Computed values

The iron–magnesium complex (Fe_Ga–Mg_Ga) in GaN (charge 0, Cs symmetry, local vibrational mode: the highest of 3, mainly a stretch of N-Mg, in a phonon gap) was studied in r²SCAN, where its share of the mode's kinetic energy (on an N 2.11 Å from the defect's Mg) equals 0.57, its share of the mode's kinetic energy (on the defect's Mg) equals 0.15 and its share of the mode's kinetic energy (on a nearby N) equals 0.11.